lithium niobate-type ZnGeO₃ by r2SCAN → density ρ 6.52 g cm⁻³, formation energy with respect to competing phases 81 meV per atom, energy of cohesion 4.47 eV per atom
Na17CaMg18IrBi17 in P4mm by r2SCAN+rVV10 → density ρ 5.08 g cm⁻³, formation energy with respect to competing phases 43 meV per atom, energy of cohesion 2.43 eV per atom, density of states at the Fermi level 0.05 per eV per atom